Computed values

1. Cs3SbBr7 (P4/mbm, #127): r²SCAN+rVV10 field gradient Vzz (Sb) -3.32 ×10²¹ V/m², field gradient's asymmetry (Sb) 0.11, quadrupole coupling size (Sb) 43.6 MHz, highest NQR line (Sb) 13.0 MHz
2. CoPd4Zn5 intermetallic (P4/mmm, #123): r²SCAN field gradient Vzz (Co) 2.75 ×10²¹ V/m², field gradient's asymmetry (Co) 0.00, quadrupole coupling size (Co) 27.9 MHz, highest NQR line (Co) 5.99 MHz
3. Mo6HfErRb5O24 (R-3c, #167): r²SCAN field gradient Vzz (Hf) -1.85 ×10²¹ V/m², field gradient's asymmetry (Hf) 0.00, quadrupole coupling size (Hf) 151 MHz, highest NQR line (Hf) 32.3 MHz, field gradient Vzz (Mo) 3.42 ×10²¹ V/m², field gradient's asymmetry (Mo) 0.22
4. RbAgMgSe2 (rubidium silver magnesium selenide) (Cmme, #67): r²SCAN+rVV10 field gradient Vzz (Rb) -0.124 ×10²¹ V/m², field gradient's asymmetry (Rb) 0.37, quadrupole coupling size (Rb) 0.400 MHz, highest NQR line (Rb) 0.204 MHz, field gradient Vzz (Ag) -21.0 ×10²¹ V/m², field gradient's asymmetry (Ag) 0.36
5. ErCuSi (erbium copper silicide) (P63/mmc, #194): r²SCAN field gradient Vzz (Cu) 7.14 ×10²¹ V/m², field gradient's asymmetry (Cu) 0.00, quadrupole coupling size (Cu) 38.0 MHz, highest NQR line (Cu) 19.0 MHz, field gradient Vzz (Si) 0.48 ×10²¹ V/m², field gradient's asymmetry (Si) 0.00
6. LiPbF3 (lithium lead fluoride) (R3c, #161): r²SCAN field gradient Vzz (Li) 0.025 ×10²¹ V/m², field gradient's asymmetry (Li) 0.00, quadrupole coupling size (Li) 0.024 MHz, highest NQR line (Li) 0.012 MHz, field gradient Vzz (Pb) -10.5 ×10²¹ V/m², field gradient's asymmetry (Pb) 0.00
7. Cs3CuF7 (P4/mbm): r²SCAN field gradient Vzz (Cu) 11.1 ×10²¹ V/m², field gradient's asymmetry (Cu) 0.01, quadrupole coupling size (Cu) 59.1 MHz, highest NQR line (Cu) 29.5 MHz
8. Fr2HfB2O6 (R-3m, #166): r²SCAN field gradient Vzz (B) 2.68 ×10²¹ V/m², field gradient's asymmetry (B) 0.00, quadrupole coupling size (B) 2.63 MHz, highest NQR line (B) 1.32 MHz, field gradient Vzz (O) -6.64 ×10²¹ V/m², field gradient's asymmetry (O) 0.80